Computed values

NbRuSb half-Heusler was studied in r²SCAN+rVV10, where its theoretical Eg equals 0.56 eV.